Simulation summary

DFT (PBEsol) predicts that the (010) surface of Ti₃MoCN (Imm2, no. 44) (thickness t = 8.4 Å) has a specific surface energy of 2.19 J/m2. DFT (r2SCAN) gives a neutral Ge vacancy in GeSiO4 (P2/c) (24-atom cell, from the pure elements) (remark: doubtful: it includes the strain energy of another functional's geometry) an E<sub>f</sub> of 10.96 eV. Measurements on PbSe (Fm-3m) find an electron affinity of 4.2 eV. HSE06@PBE gives the (0 0 1) rock salt PbSe surface (Fm-3m, #225) (15.2 Å film) a conduction band minimum below the vacuum level of 3.68 eV. PBE+D3(BJ) predicts that the (10-10) ordered CuIn<sub>0.5</sub>Al<sub>0.5</sub>O<sub>2</sub> surface (P-3m1, #164) (5.3 Å film) has a conduction band minimum below the vacuum level of 4.23 eV.